Calculated properties

| Compound | Space group | System | Method | Calculated Eg^dir [eV] | experiment |
|---|---|---|---|---|---|
| zinc-blende CdSe | F-43m | +1.5% biaxial strain in the (111) plane | PBE0 | 1.765 | unstrained CdSe (sphalerite, F-43m): band gap 1.7 eV (300 K, direct) |